{"formula": "reaction IrCp(CO)* → Ir(Cp)* + CO* on Ir(100)", "xc": "harmonic transition-state theory on r2SCAN+rVV10//rev-vdW-DF2", "remark": "the same calculation in rev-vdW-DF2 missed its lab check on barriers; an earlier saddle may be higher", "log10 of the backward rate constant in s⁻¹ (300 °C, per site at unit coverages)": 4.7}
{"formula": "decomposition of SiH2I2* to SiH2I* + I* over Co/Si-terminated CoSi(100) in the presence of coadsorbed CO (3.4 nm⁻²)", "case": "1.17 nm² surface supercell", "xc": "harmonic transition-state theory on optB88-vdW//rev-vdW-DF2", "remark": "the same calculation in rev-vdW-DF2 missed its lab check on clean surfaces' barriers", "log10 of the backward rate constant in s⁻¹ (300 °C, per site at unit coverages)": 3.4, "log10 of the reaction probability per collision from the gas (300 °C, if the layer doesn't block it)": 0.0}
{"formula": "the reaction HCOOH* → HCO* + OH* on Mo(321) precovered with 2.4 (Cp) per nm²", "case": "1.67 nm² cell", "xc": "harmonic transition-state theory on optB88-vdW//rev-vdW-DF2", "remark": "the same calculation in rev-vdW-DF2 missed its lab check on clean surfaces' barriers; the layer rearranges into a lower form than its reference; the layer has a lower arrangement that the search missed", "log10 of the backward rate constant in s⁻¹ (300 °C, per site at unit coverages)": -2.2}
{"formula": "HCOOH* → HCO* + OH* step on p-cymene-precovered Ru(0001) (0.6 cymene nm⁻²)", "case": "1.59 nm² cell, cymene: p-cymene", "xc": "harmonic transition-state theory on r2SCAN+rVV10//rev-vdW-DF2", "remark": "the same calculation in rev-vdW-DF2 missed its lab check on clean surfaces' barriers; an adsorbed state may be short-lived", "log10 of the backward rate constant in s⁻¹ (300 °C, per site at unit coverages)": 5.0}